{"compound": "C₁₆H₁₂N₂NiO₅", "space_group": "P1̄, No. 2", "method": "r2SCAN+rVV10", "bulk modulus B_0 [GPa]": 14}
{"compound": "Cs₂AuIF₈", "space_group": "Immm, No. 71", "method": "r2SCAN meta-GGA", "bulk modulus B_0 [GPa]": 22}
{"compound": "Ta", "space_group": "Pm-3n", "method": "r2SCAN meta-GGA", "bulk modulus B_0 [GPa]": 206, "observed": "Ta (Im-3m): bulk modulus 193 GPa"}
{"compound": "Mg₂MnAl₃S₈", "space_group": "R3̄m, No. 166", "method": "r2SCAN meta-GGA", "bulk modulus B_0 [GPa]": 84}